| formula | space group | method | calculated band gap E_g [eV] |
|---|---|---|---|
| MgCuAgSiSe4 | I-4 | HISS | 2.40 |